Computed values

Zr2TaRu (No. 44) by r2SCAN → 4d orbital population per Zr atom (occupied states) 3.1, band center ε_4d − E_F of occupied Zr states -2.01 eV, 5d orbital population per Ta atom (occupied states) 4.0, band center ε_5d − E_F of occupied Ta states -1.94 eV, 4d orbital population per Ru atom (occupied states) 7.3, band center ε_4d − E_F of occupied Ru states -2.72 eV
KCdInCl4 (No. 11) by r2SCAN+rVV10 → 3p orbital population per K atom (occupied states) 6.0, occupied K 3p band centre relative to the VBM -12.41 eV, 4d orbital population per Cd atom (occupied states) 10, occupied Cd 4d band centre relative to the VBM -7.62 eV, 5s orbital population per In atom (occupied states) 1.9, occupied In 5s band centre relative to the VBM -1.75 eV
arsenopyrite-type FeAsTe by r2SCAN → 5s orbital population per Te atom (occupied states) 1.8, occupied Te 5s band centre relative to the VBM -11.57 eV, 5p orbital population per Te atom (occupied states) 4.0, occupied Te 5p band centre relative to the VBM -3.50 eV
TbVB4 (Pbam) by r2SCAN → 5d orbital population per Tb atom (occupied states) 2.1, band center ε_5d − E_F of occupied Tb states -3.56 eV, 3d orbital population per V atom (occupied states) 3.7, band center ε_3d − E_F of occupied V states -2.18 eV, 2p orbital population per B atom (occupied states) 2.5, band center ε_2p − E_F of occupied B states -4.01 eV